Calculations on MgMnPt4Au2N2 (space group I4/mmm, tetragonal) with PBEsol+DMFT (remark: not the ground state) yield a long-time d-shell moment in the paramagnet (maximum over sites) of 3.669 μ_B and an instantaneous d-shell moment (maximum over sites) of 3.811 μ_B.